Relaxed structures from a DFT study of interstitial H near the interface of HfO2/SiO2 on Si(110)

They can include metastable forms and reference structures, such as a clean host or a free molecule. Learned potentials proposed many of the starting structures, and made any amorphous part.

A periodic cell (H5Hf34O130Si122, charge +1), relaxed in r2SCAN:
291
Lattice="10.8885 0 0 0 11.549 0 -0.6497 0.8591 35.8661" pbc="T T T"
Si 2.402 5.849 0.154
Si 8.02 5.995 0.248
Si 6.71 7.97 0.236
Si 2.544 9.863 0.239
Si 6.76 3.957 0.322
Si 1.184 7.907 0.305
Si 7.906 10.03 0.322
Si 1.23 0.225 0.543
Si 6.5 0.369 0.508
Si 8.101 2.045 0.499
Si 2.585 2.132 0.451
Si 1.106 3.938 0.516
Si 3.929 5.96 2.064
Si 9.337 5.976 2.249
Si 5.306 7.906 2.161
Si 3.889 9.799 2.212
Si 5.358 4.067 2.253
Si 10.726 7.911 2.27
Si 9.331 9.847 2.254
Si 5.183 0.203 2.388
Si 10.764 0.167 2.434
Si 9.436 2.096 2.4
Si 3.936 2.179 2.356
Si 10.695 4.052 2.426
Si 2.595 5.984 4.098
Si 6.62 7.891 4.138
Si 6.643 0.184 4.229
Si 7.987 2.118 4.243
Si 2.547 2.157 4.249
Si 6.664 4.071 4.208
Si 8.011 5.994 4.189
Si 1.193 7.89 4.196
Si 2.57 9.793 4.187
Si 7.996 9.806 4.197
Si 1.25 0.185 4.286
Si 1.21 4.087 4.286
Si 5.285 0.2 6.137
Si 10.726 0.195 6.143
Si 3.939 2.137 6.139
Si 5.292 4.064 6.12
Si 3.918 5.979 6.08
Si 9.364 5.989 6.121
Si 5.284 7.892 6.073
Si 10.745 7.894 6.139
Si 3.94 9.814 6.118
Si 9.365 9.812 6.131
Si 9.371 2.131 6.163
Si 10.727 4.069 6.202
Si 1.232 0.197 8.013
Si 6.645 4.056 8.05
Si 7.997 5.988 8.029
Si 6.617 7.893 8.001
Si 6.638 0.209 8.059
Si 2.579 2.134 8.058
Si 8.009 2.134 8.096
Si 1.215 4.052 8.123
Si 2.583 5.966 8.055
Si 1.234 7.907 8.053
Si 2.589 9.826 8.061
Si 7.98 9.813 8.054
Si 9.424 6.002 9.896
Si 5.245 7.889 9.914
Si -0.179 11.735 9.859
Si 3.901 2.147 10.008
Si 9.417 2.131 10.007
Si 5.318 4.034 9.997
Si 3.919 5.936 10.023
Si -0.128 7.924 9.966
Si 3.915 9.832 10.033
Si 9.363 9.823 9.968
Si 5.272 11.759 9.974
Si -0.149 4.082 10.06
Si 6.701 7.861 11.729
Si 1.156 11.743 11.729
Si 2.377 2.192 11.837
Si 6.857 4.022 11.807
Si 8.099 5.992 11.788
Si 1.256 7.883 11.878
Si 7.993 9.827 11.912
Si 6.66 11.796 11.863
Si 8.123 2.064 11.978
Si 2.571 5.96 11.998
Si 2.55 9.852 12.001
Si 1.041 4.092 12.121
Si 5.384 4.106 13.54
Si 5.155 0.478 13.627
Si 3.82 2.369 13.596
Si 5.432 8.022 13.644
Si 9.549 9.709 13.707
Si -0.107 11.748 13.669
Si 4.101 6.027 13.818
Si 9.27 5.988 13.807
Si -0.071 7.759 13.783
Si 4.149 9.938 13.783
Si 9.233 1.916 14.112
Si 10.468 4.001 14.152
O 1.233 11.808 14.676
O 6.569 8.377 14.815
H 5.879 0.811 14.858
H 8.29 6.21 14.908
O 3.267 2.81 15.123
O 5.632 3.948 15.211
O 0.833 7.807 15.191
O 3.528 5.503 15.307
O 8.272 1.483 15.413
O 8.858 9.436 15.407
O 3.997 9.692 15.429
O 0.268 4.244 15.658
Si 4.104 4.043 15.854
Si 7.219 9.258 15.968
H 9.493 9.841 16.048
O 6.835 10.817 16.055
Si 1.228 11.517 16.251
O 0.377 10.121 16.409
Si 7.618 0.599 16.627
Si 0.946 8.588 16.59
Si 3.477 9.912 16.921
O 2.675 11.32 16.916
O 0.476 1.129 17.011
Si -0.133 4.504 17.196
O 2.44 8.677 17.179
O 9.397 5.388 17.341
O 7.14 8.499 17.347
O 4.041 3.922 17.44
O 6.55 1.417 17.534
O 8.781 11.551 17.596
O -0.041 8.003 17.693
O 10.407 3.161 18.019
O 1.053 5.257 18.003
O 4.536 9.95 18.137
Si 0.466 1.925 18.403
O 7.04 5.896 18.621
Si 8.629 5.758 18.697
O 1.928 2.302 19
Si 6.512 1.806 19.124
O 8.972 7.338 19.143
Hf 6.832 7.925 19.226
O 7.314 3.167 19.344
Si 10.474 7.992 19.255
Hf 3.653 3.717 19.361
Hf 9.11 11.124 19.511
O -0.132 1.009 19.632
Si 1.242 5.531 19.615
O 5.002 2.056 19.749
O 4.759 7.908 19.669
Si 4.226 9.489 19.689
O 2.827 5.573 19.849
O 7.708 9.615 19.883
O 7.259 0.605 19.967
O 0.576 6.972 20.006
O 10.379 9.445 19.961
O 8.99 4.997 20.08
O 2.727 9.814 20.136
O 0.566 4.345 20.474
O 5.022 4.79 20.498
Hf 6.994 4.551 20.732
O 5.236 10.11 20.782
O 6.708 6.731 21.006
Hf 1.605 1.466 21.08
O 2.991 2.958 21.138
Hf 4.477 6.641 21.441
O 9.032 11.288 21.533
Hf 6.913 10.772 21.643
O 3.17 12.035 21.799
Hf 10.091 4.661 21.926
Hf 4.579 2.114 22.007
O 3.079 7.968 22.016
O 0.715 11.202 21.991
O 6.385 3.063 22.056
O 9.544 7.448 22.082
Hf 9.997 9.436 22.245
Hf 2.484 10.001 22.158
O 8.069 5.03 22.526
O 7.798 9.21 22.606
O 5.649 12.015 22.633
O 9.442 2.88 22.687
O 1.013 2.168 22.829
O 3.395 5.573 22.802
Hf 7.739 7.126 22.825
O 0.519 5.546 22.987
O 0.944 8.784 22.957
O 5.606 7.401 23.101
Hf 10.137 0.887 23.242
Hf 1.775 6.977 23.466
O 3.751 2.897 23.733
Hf 7.572 2.914 23.754
O 3.78 10.019 23.766
O 8.22 0.974 23.87
O 9.792 10.497 23.897
O 5.979 4.685 24.445
Hf 4.014 4.846 24.553
Hf 4.884 8.493 24.633
O 6.289 10.127 24.616
Hf 4.966 11.68 24.591
O 6.045 1.879 24.793
Hf 1.903 2.302 24.756
O 8.341 6.731 24.753
O 3.337 7.121 24.83
O 0.18 1.158 25.014
O 3.126 0.772 25.26
O 2.076 4.285 25.277
O 0.686 6.811 25.358
Hf 8.274 10.535 25.417
O 7.96 3.521 25.646
Hf 7.153 5.446 26.022
O 5.864 7.084 25.998
O 9.718 9.219 26.003
Hf 9.801 7.34 26.128
O 8.867 12.035 26.481
O 4.518 9.242 26.604
O 5.275 11.81 26.642
Hf 6.443 2.344 26.744
O 3.888 5.421 26.655
Hf 1.742 5.682 26.821
O 1.593 2.05 26.89
O 7.369 9.82 27.069
Hf -0.111 12.07 27.056
O 4.397 2.571 27.175
O 8.577 6.144 27.335
Hf 3.252 0.798 27.42
O 6.229 4.278 27.403
O 1.737 10.842 27.379
Hf 4.463 7.341 27.471
O 0.137 4.662 27.569
O 2.452 7.554 27.608
Hf 5.736 10.206 27.937
O -0.11 7.403 27.981
Hf 1.121 9.045 28.266
Hf 4.393 4.178 28.423
O 6.798 1.661 28.53
O -0.435 1.752 28.493
O 2.454 4.558 28.481
O -0.513 10.448 28.46
Hf 1.032 3.043 28.711
O 5.363 8.501 28.946
Hf 9.767 5.668 28.985
O 4.901 6.056 29.033
O 4.296 11.438 29.019
O 2.636 1.836 29.262
O 8.015 11.293 29.629
O 8.25 4.62 29.734
Si 9.479 10.626 29.811
Si 7.301 1.161 29.971
O 0.19 4.342 30.134
O 1.73 8.976 30.077
O 4.689 3.291 30.306
O 9.158 9.151 30.283
Hf 4.104 1.14 30.599
O 8.342 2.187 30.629
O 9.751 6.741 30.649
Hf 5.353 7.207 30.648
O 6.029 0.907 30.927
O -0.502 11.453 30.857
Si 8.17 3.737 31.078
O 7.22 7.504 31.063
Si 8.778 7.893 31.198
O 3.988 8.399 31.371
Si 2.393 8.477 31.488
O 0.421 2.293 31.606
Si 0.052 3.881 31.702
Si 5.189 4.036 31.711
O 4.815 5.582 31.715
O 6.786 3.893 31.888
O 1.802 7.018 31.875
Si -0.236 0.878 32.103
O 9.391 4.072 32.116
O 3.279 11.754 32.109
O 1.107 4.638 32.66
O 9.015 8.36 32.73
O 1.984 9.483 32.675
O 4.416 3.075 32.795
O 9.274 1.108 32.91
Si 2.266 11.008 33.127
O 0.843 11.762 33.09
Si 1.294 6.184 33.154
O -0.172 6.627 33.642
Si 9.591 7.688 34.06
Si 4.349 3.043 34.426
O 2.281 6.404 34.446
Si 8.964 1.153 34.486
O 2.745 10.944 34.688
O 8.138 2.491 34.901
O 2.805 3.057 34.906
O 5.111 4.396 34.924
O 8.424 6.892 34.851
H 5.152 8.806 34.915
O 8.192 11.328 34.891
O 5.031 1.677 34.988
O -0.628 8.837 34.987
O -0.504 1.272 35.21
H -0.495 4.621 35.249

A periodic cell (H5Hf34O130Si122, charge -1), relaxed in r2SCAN:
291
Lattice="10.8885 0 0 0 11.549 0 -0.6497 0.8591 35.8661" pbc="T T T"
Si 2.433 5.871 0.147
Si 6.746 7.995 0.24
Si 2.57 9.883 0.237
Si 6.786 3.978 0.327
Si 8.048 6.014 0.268
Si 1.208 7.926 0.299
Si 7.943 10.055 0.317
Si 1.259 0.25 0.537
Si 6.534 0.394 0.507
Si 8.135 2.071 0.498
Si 2.616 2.157 0.457
Si 1.137 3.963 0.52
Si 3.961 5.989 2.059
Si 5.341 7.934 2.163
Si 3.921 9.828 2.207
Si 9.369 9.876 2.239
Si 5.39 4.096 2.255
Si 9.37 6.004 2.26
Si 10.763 7.938 2.268
Si 5.219 0.233 2.384
Si 10.802 0.197 2.431
Si 9.471 2.126 2.397
Si 3.969 2.207 2.357
Si 10.731 4.083 2.43
Si 2.635 6.018 4.1
Si 6.656 7.925 4.141
Si 6.681 0.216 4.224
Si 8.027 2.151 4.243
Si 6.702 4.105 4.21
Si 8.05 6.029 4.199
Si 1.233 7.924 4.197
Si 2.612 9.827 4.19
Si 8.037 9.838 4.178
Si 1.291 0.22 4.283
Si 2.587 2.192 4.251
Si 1.248 4.121 4.29
Si 5.328 0.238 6.135
Si 10.771 0.232 6.142
Si 3.984 2.178 6.139
Si 5.339 4.103 6.126
Si 3.962 6.017 6.083
Si 9.409 6.031 6.127
Si -0.097 7.936 6.144
Si 5.33 7.929 6.084
Si 3.983 9.851 6.124
Si 9.406 9.851 6.103
Si 9.413 2.168 6.164
Si 10.769 4.108 6.208
Si 1.279 0.238 8.014
Si 8.056 6.036 8.042
Si 6.668 7.937 8.014
Si 8.036 9.858 8.021
Si 6.686 0.248 8.051
Si 2.625 2.179 8.056
Si 8.058 2.175 8.101
Si 1.261 4.096 8.129
Si 6.702 4.106 8.053
Si 2.63 6.01 8.059
Si 1.278 7.948 8.066
Si 2.637 9.866 8.071
Si 9.485 6.053 9.91
Si 5.302 7.934 9.937
Si 9.402 9.87 9.928
Si -0.112 11.772 9.868
Si 5.314 0.256 9.964
Si 3.963 2.203 9.993
Si 9.478 2.168 10.008
Si 5.37 4.092 9.995
Si 3.96 5.989 10.033
Si -0.073 7.984 9.987
Si 3.963 9.87 10.047
Si -0.094 4.123 10.074
Si 6.772 7.932 11.746
Si 1.242 11.814 11.737
Si 2.462 2.244 11.824
Si 6.92 4.07 11.796
Si 8.15 6.045 11.796
Si 6.736 11.809 11.816
Si 8.107 9.873 11.88
Si 8.168 2.102 11.965
Si 2.587 6.035 12.002
Si 1.251 7.953 11.953
Si 2.607 9.893 12.024
Si 1.104 4.131 12.137
Si 5.441 4.15 13.53
Si 5.264 0.484 13.607
Si 3.92 2.379 13.584
Si -0.097 11.692 13.596
Si 5.53 8.037 13.698
Si 4.145 6.066 13.801
Si 9.329 6.062 13.812
Si -0.171 7.977 13.815
Si 9.373 9.88 13.83
Si 4.247 9.962 13.801
Si 9.296 1.905 14.09
Si 10.479 4.034 14.146
O 1.196 11.652 14.674
H 6.003 0.754 14.847
H 8.288 6.176 14.872
O 6.648 8.3 14.882
O 3.337 2.82 15.104
O 5.681 4.001 15.21
O 0.786 7.944 15.203
O 3.552 5.523 15.284
O 8.297 1.47 15.375
O 4.14 9.809 15.461
O 0.271 4.226 15.679
Si 4.143 4.074 15.826
H 9.252 9.274 16.032
O 6.957 10.704 16.139
Si 7.136 9.082 16.209
Si 1.197 11.493 16.26
Si 7.659 0.562 16.584
Si 0.976 8.626 16.64
O 8.679 8.77 16.648
O 0.383 10.144 16.659
O 0.497 1.196 16.937
Si 3.509 9.99 16.913
O 2.678 11.379 16.876
O 2.522 8.71 17.103
Si -0.152 4.459 17.208
O 9.389 5.356 17.348
O 4.053 3.952 17.421
O 6.31 8.405 17.421
O 6.532 1.379 17.471
O 8.826 11.73 17.649
O 0.19 7.864 17.802
O 10.356 3.129 18.047
O 1.04 5.161 18.065
O 4.435 10.101 18.232
Si 0.438 1.893 18.369
O 7.013 5.841 18.639
Si 8.608 5.741 18.684
O 1.9 2.294 18.983
Si 6.485 1.763 19.054
O 8.932 7.333 19.076
Hf 6.745 7.876 19.214
O 7.279 3.126 19.324
Hf 3.608 3.684 19.307
Si 10.463 7.921 19.263
Hf 9.091 11.066 19.453
O -0.107 0.945 19.608
O 4.969 2.029 19.701
Si 1.185 5.451 19.671
O 4.664 7.902 19.71
Si 4.145 9.489 19.705
O 7.647 9.591 19.804
O 7.21 0.57 19.936
O 2.772 5.542 19.91
O 10.339 9.368 19.987
O 8.958 4.995 20.086
O 0.44 6.839 20.111
O 2.637 9.763 20.176
O 0.532 4.24 20.528
O 4.973 4.736 20.472
Hf 6.951 4.516 20.695
O 5.151 10.082 20.824
Hf 1.564 1.459 21.049
O 6.601 6.666 21.023
O 2.962 2.931 21.117
Hf 4.399 6.592 21.399
O 8.997 11.256 21.495
Hf 6.864 10.748 21.566
O 3.126 12.012 21.78
Hf 4.551 2.075 21.942
Hf 10.04 4.669 21.928
O 6.349 3.031 22.041
O 0.668 11.184 22.005
O 9.472 7.393 22.101
O 3.023 7.936 22.058
Hf 9.924 9.389 22.218
Hf 2.416 9.982 22.165
O 8.007 4.995 22.527
O 7.728 9.171 22.542
O 5.631 11.994 22.617
O 9.41 2.868 22.683
O 0.978 2.138 22.821
O 3.344 5.539 22.809
Hf 7.654 7.087 22.815
O 0.477 5.525 23.009
O 0.871 8.754 22.963
O 5.538 7.372 23.108
Hf 10.096 0.855 23.209
Hf 1.732 6.96 23.467
O 3.728 2.858 23.706
Hf 7.541 2.906 23.729
O 3.735 10.012 23.77
O 8.193 0.966 23.876
O 9.712 10.466 23.871
O 5.951 4.668 24.441
Hf 3.982 4.792 24.523
Hf 4.822 8.476 24.607
O 6.249 10.107 24.621
Hf 4.938 11.666 24.557
Hf 1.867 2.268 24.717
O 6.02 1.864 24.793
O 8.294 6.728 24.754
O 3.279 7.102 24.857
O 0.152 1.108 24.994
O 3.095 0.756 25.247
O 2.046 4.249 25.259
O 0.634 6.796 25.377
Hf 8.234 10.544 25.4
O 7.933 3.51 25.634
Hf 7.12 5.434 26.01
O 5.832 7.07 25.995
O 9.685 9.232 26.003
Hf 9.752 7.349 26.125
O 8.829 12.039 26.48
O 3.869 5.385 26.638
O 4.463 9.217 26.595
O 5.23 11.788 26.621
Hf 6.436 2.325 26.729
Hf 1.725 5.653 26.783
O 1.56 2.034 26.872
Hf -0.144 12.059 27.036
O 7.34 9.823 27.07
O 4.383 2.549 27.172
O 8.545 6.134 27.331
Hf 3.225 0.786 27.393
O 6.214 4.254 27.404
Hf 4.424 7.317 27.447
O 1.713 10.826 27.361
O 0.113 4.664 27.559
O 2.406 7.52 27.606
Hf 5.686 10.188 27.901
O -0.179 7.432 27.996
Hf 1.098 9.034 28.253
Hf 4.372 4.162 28.405
O 6.788 1.611 28.511
O -0.463 1.748 28.476
O 2.432 4.54 28.461
O 10.363 10.45 28.457
Hf 1.009 3.031 28.692
O 5.325 8.483 28.924
Hf 9.753 5.678 28.971
O 4.878 6.042 29.017
O 4.27 11.427 29.004
O 2.614 1.83 29.248
O 8.238 4.62 29.721
O 8.025 11.279 29.668
Si 9.494 10.629 29.822
Si 7.293 1.145 29.961
O 0.18 4.347 30.116
O 1.732 8.979 30.06
O 4.677 3.286 30.299
O 9.211 9.153 30.313
Hf 4.093 1.135 30.572
O 8.327 2.185 30.611
Hf 5.346 7.209 30.619
O 9.73 6.724 30.658
O -0.475 11.468 30.85
O 6.016 0.903 30.914
O 7.212 7.538 31.029
Si 8.165 3.734 31.062
Si 8.776 7.894 31.201
O 3.99 8.4 31.36
Si 2.394 8.483 31.471
O 0.436 2.307 31.59
Si 0.051 3.892 31.684
Si 5.185 4.037 31.698
O 4.818 5.585 31.696
O 6.783 3.894 31.874
O 1.804 7.024 31.859
Si -0.217 0.893 32.096
O 9.389 4.065 32.099
O 3.284 11.755 32.092
O 1.107 4.65 32.643
O 8.988 8.348 32.741
O 1.986 9.491 32.658
O 4.422 3.093 32.797
O 9.295 1.132 32.901
Si 1.301 6.194 33.143
Si 2.277 11.013 33.119
O 0.859 11.777 33.083
O -0.165 6.639 33.623
Si 9.603 7.696 34.065
Si 4.376 3.066 34.429
O 2.293 6.419 34.428
Si 8.992 1.18 34.48
O 2.765 10.949 34.673
O 8.168 2.52 34.893
O 2.833 3.082 34.907
O 5.143 4.419 34.919
O 8.457 6.892 34.871
H 5.196 8.826 34.912
O 8.217 11.354 34.873
O 5.064 1.7 34.982
O -0.6 8.851 34.969
O -0.472 1.296 35.196
H -0.456 4.644 35.246

A periodic cell (H5Hf34O130Si122, charge +1), relaxed in r2SCAN:
291
Lattice="10.8885 0 0 0 11.549 0 -0.6497 0.8591 35.8661" pbc="T T T"
Si 2.401 5.851 0.157
Si 6.71 7.971 0.241
Si 2.543 9.864 0.242
Si 6.759 3.957 0.324
Si 8.018 5.996 0.251
Si 1.182 7.909 0.309
Si 7.905 10.031 0.323
Si 1.229 0.226 0.545
Si 6.499 0.37 0.51
Si 8.1 2.046 0.5
Si 2.583 2.133 0.452
Si 1.105 3.94 0.519
Si 3.928 5.962 2.067
Si 5.306 7.907 2.166
Si 3.888 9.8 2.214
Si 5.356 4.068 2.255
Si 9.335 5.976 2.252
Si 10.724 7.912 2.272
Si 9.33 9.849 2.256
Si 5.182 0.205 2.389
Si 10.763 0.168 2.436
Si 9.435 2.098 2.402
Si 3.934 2.18 2.358
Si 10.695 4.054 2.428
Si 2.594 5.985 4.102
Si 6.619 7.892 4.144
Si 6.642 0.185 4.231
Si 7.986 2.119 4.245
Si 6.662 4.072 4.21
Si 8.01 5.995 4.192
Si 1.192 7.891 4.198
Si 2.569 9.794 4.189
Si 7.995 9.807 4.199
Si 1.249 0.186 4.288
Si 2.546 2.158 4.251
Si 1.209 4.088 4.289
Si 5.284 0.201 6.14
Si 10.724 0.195 6.145
Si 3.938 2.138 6.142
Si 5.291 4.064 6.123
Si 3.918 5.98 6.084
Si 9.363 5.989 6.123
Si 5.284 7.893 6.08
Si 10.744 7.895 6.14
Si 3.939 9.815 6.118
Si 9.363 9.812 6.134
Si 9.37 2.131 6.165
Si 10.725 4.069 6.204
Si 1.23 0.196 8.015
Si 7.996 5.988 8.032
Si 6.617 7.893 8.011
Si 6.638 0.208 8.06
Si 2.577 2.134 8.06
Si 8.009 2.135 8.099
Si 1.213 4.053 8.127
Si 6.644 4.056 8.053
Si 2.582 5.966 8.058
Si 1.233 7.906 8.053
Si 2.588 9.826 8.059
Si 7.981 9.813 8.06
Si 9.421 6.001 9.9
Si 5.246 7.887 9.926
Si -0.18 11.733 9.861
Si 3.899 2.144 10.009
Si 9.418 2.13 10.01
Si 5.316 4.032 9.999
Si 3.919 5.935 10.025
Si -0.13 7.924 9.965
Si 3.917 9.831 10.027
Si 9.359 9.822 9.978
Si 5.272 11.759 9.975
Si -0.149 4.082 10.066
Si 6.694 7.867 11.75
Si 1.158 11.741 11.731
Si 2.38 2.188 11.841
Si 6.856 4.019 11.809
Si 8.089 5.993 11.788
Si 1.257 7.879 11.875
Si 7.998 9.824 11.926
Si 6.663 11.788 11.86
Si 8.123 2.06 11.98
Si 2.576 5.961 12.004
Si 2.551 9.847 11.989
Si 1.047 4.091 12.125
Si 5.384 4.106 13.544
Si 5.163 0.468 13.627
Si 3.829 2.362 13.596
Si -0.135 11.707 13.646
Si 5.45 8.027 13.689
Si 4.106 6.03 13.827
Si 9.266 5.979 13.802
Si -0.103 7.77 13.751
Si 9.484 9.695 13.787
Si 4.144 9.934 13.77
Si 9.242 1.906 14.111
Si 10.468 3.995 14.149
O 1.209 11.727 14.687
H 5.882 0.767 14.869
H 8.29 6.206 14.905
O 6.561 8.384 14.867
O 3.266 2.792 15.128
O 5.628 3.942 15.217
O 0.807 7.823 15.181
O 3.518 5.493 15.309
O 8.285 1.484 15.418
O 8.913 9.484 15.399
O 3.906 9.73 15.414
O 0.261 4.242 15.663
Si 4.098 4.034 15.854
Si 7.349 9.269 15.953
O 6.858 10.808 16.085
H 10.198 10.064 16.213
Si 1.212 11.568 16.261
O 0.297 10.114 16.486
Si 7.632 0.594 16.631
Si 0.928 8.497 16.61
Si 3.455 9.905 16.923
O 0.437 1.157 17.006
O 2.596 11.285 16.985
Si -0.146 4.512 17.196
O 2.401 8.679 17.185
O 9.386 5.397 17.341
O 4.031 3.914 17.44
O 7.226 8.511 17.35
O 6.556 1.415 17.537
O 8.805 11.594 17.623
O -0.066 7.972 17.716
O 10.389 3.177 18.032
O 1.038 5.27 18.003
O 4.519 9.938 18.127
Si 0.445 1.942 18.418
O 7.033 5.892 18.622
Si 8.621 5.749 18.703
O 1.917 2.302 18.991
Si 6.51 1.806 19.124
O 8.964 7.324 19.175
Hf 6.838 7.933 19.194
Si 10.458 7.981 19.29
O 7.308 3.168 19.35
Hf 3.655 3.718 19.362
Hf 9.091 11.127 19.526
O -0.14 1.012 19.639
Si 1.239 5.527 19.618
O 4.999 2.056 19.748
O 4.765 7.913 19.664
Si 4.222 9.489 19.69
O 2.824 5.571 19.839
O 7.698 9.616 19.9
O 7.25 0.607 19.979
O 0.578 6.967 20.023
O 10.373 9.445 19.963
O 8.988 4.983 20.08
O 2.72 9.811 20.129
O 0.565 4.337 20.472
O 5.018 4.791 20.501
Hf 6.99 4.553 20.738
O 5.223 10.123 20.782
O 6.707 6.732 21.006
Hf 1.599 1.465 21.083
O 2.986 2.956 21.133
Hf 4.487 6.647 21.442
O 9.026 11.293 21.548
Hf 6.904 10.77 21.655
O 3.165 12.035 21.798
Hf 10.089 4.65 21.927
Hf 4.575 2.116 22.008
O 3.083 7.972 22.013
O 0.711 11.202 21.992
O 6.379 3.066 22.061
O 9.544 7.462 22.079
Hf 2.484 10.002 22.157
Hf 9.997 9.447 22.257
O 8.073 5.033 22.526
O 7.798 9.218 22.624
O 5.642 12.019 22.638
O 9.435 2.876 22.691
O 1.009 2.171 22.829
O 3.397 5.577 22.798
Hf 7.74 7.13 22.82
O 0.514 5.547 22.982
O 0.946 8.786 22.958
O 5.608 7.408 23.102
Hf 10.132 0.891 23.25
Hf 1.775 6.977 23.462
O 3.747 2.9 23.731
Hf 7.565 2.913 23.76
O 3.776 10.022 23.767
O 8.215 0.974 23.878
O 9.799 10.503 23.911
O 5.976 4.686 24.445
Hf 4.011 4.85 24.552
Hf 4.882 8.497 24.636
O 6.282 10.133 24.62
Hf 4.958 11.684 24.597
O 8.338 6.726 24.749
O 6.04 1.881 24.799
Hf 1.9 2.308 24.76
O 3.336 7.122 24.826
O 0.175 1.169 25.019
O 3.118 0.777 25.263
O 2.075 4.29 25.277
O 0.687 6.812 25.353
Hf 8.268 10.537 25.422
O 7.956 3.522 25.649
Hf 7.149 5.449 26.022
O 5.862 7.087 25.999
O 9.7 9.21 26.003
Hf 9.799 7.333 26.125
O 8.868 12.036 26.484
O 4.514 9.244 26.605
O 5.264 11.813 26.646
Hf 6.439 2.347 26.75
O 3.886 5.425 26.656
Hf 1.739 5.687 26.823
O 1.591 2.057 26.893
O 7.362 9.834 27.077
Hf -0.113 12.076 27.06
O 4.394 2.575 27.18
O 8.574 6.144 27.334
Hf 3.247 0.803 27.426
O 6.227 4.281 27.407
O 1.735 10.847 27.381
Hf 4.461 7.344 27.473
O 0.135 4.665 27.569
O 2.451 7.558 27.607
Hf 5.726 10.212 27.942
O -0.11 7.403 27.978
Hf 1.117 9.048 28.267
Hf 4.39 4.183 28.427
O 6.798 1.653 28.531
O -0.438 1.758 28.497
O 2.451 4.564 28.483
O -0.515 10.452 28.461
Hf 1.03 3.048 28.715
O 5.357 8.505 28.949
Hf 9.765 5.671 28.987
O 4.899 6.06 29.036
O 4.291 11.444 29.024
O 2.634 1.842 29.266
O 8.019 11.295 29.643
O 8.247 4.624 29.735
Si 9.484 10.63 29.817
Si 7.301 1.162 29.975
O 0.188 4.348 30.136
O 1.729 8.976 30.076
O 4.689 3.297 30.308
O 9.169 9.153 30.287
Hf 4.103 1.147 30.605
O 8.339 2.192 30.631
O 9.747 6.742 30.65
Hf 5.351 7.212 30.651
O 6.027 0.911 30.929
O -0.493 11.456 30.859
Si 8.168 3.741 31.081
O 7.219 7.514 31.059
Si 8.778 7.897 31.2
O 3.986 8.404 31.374
Si 2.391 8.481 31.49
O 0.419 2.299 31.606
Si 0.05 3.886 31.704
Si 5.188 4.041 31.715
O 4.814 5.586 31.719
O 6.785 3.899 31.892
O 1.801 7.022 31.877
Si -0.233 0.882 32.106
O 9.39 4.076 32.117
O 3.28 11.757 32.114
O 1.107 4.642 32.661
O 9.011 8.361 32.734
O 1.979 9.489 32.673
O 4.415 3.077 32.796
O 9.274 1.11 32.911
Si 2.266 11.012 33.131
O 0.846 11.772 33.094
Si 1.293 6.188 33.157
O -0.174 6.63 33.642
Si 9.589 7.69 34.064
Si 4.348 3.044 34.428
O 2.28 6.408 34.448
Si 8.963 1.153 34.487
O 2.746 10.943 34.691
O 8.136 2.492 34.901
O 2.804 3.058 34.906
O 5.111 4.397 34.925
O 8.424 6.892 34.854
H 5.15 8.806 34.921
O 8.189 11.328 34.889
O 5.03 1.678 34.989
O -0.628 8.838 34.988
O -0.507 1.271 35.213
H -0.496 4.625 35.251
